Computed values

| Compound | Symmetry | Method | Remark | Alloy formation enthalpy from the I-4 parent compounds Ag2GaBSe4 and Ag2GaBTe4 [meV/atom] |
|---|---|---|---|---|
| GaAg2BTe3Se | P1 | vdW-DF3-opt2 | doubtful: it includes the strain energy of another functional's geometry | 7.241 |